First-principles data

Crystal, System, Theory, Remark, Result
"InGaZnO4 (amorphous, 6.9 surface OH per nm²)", "surface Zn atom (bonded to 4 O; 2.6 Å below the adsorbate-free surface's top heavy atom) beside the adsorbed product of the step O-ZrCl3* + H2O → O-ZrCl2(OH)* + HCl (earlier: ZrCl4 binds at O-H and loses Cl as HCl), surface coverage 0.86 nm⁻²", r²SCAN ΔSCF on r²SCAN+rVV10 geometries, "its lab check passed, but had no case like this; one small patch, and a learned potential made the glass; the surface is metastable, as it has a lower form; its calibration, in a metal, may not carry over; the product may have lower forms", "E_B(Zn 2p3/2) (adsorbate-free surface E_vac = 0, calibrated to one experimental line) 1025.87 eV"
"fluorinated wurtzite ZnO(10-10), with 11.9 F per nm²", surface Zn atom (bonded to 3 O and F; 2.6 Å below the surface's top heavy atom; one of 4 alike), r²SCAN ΔSCF on r²SCAN+rVV10 geometries, "its lab check passed, but had no case like this; the surface is metastable, as it has a lower form; its calibration, in a metal, may not carry over", "E_B(Zn 2p3/2) (E_vac = 0, calibrated to one experimental line) 1027.94 eV"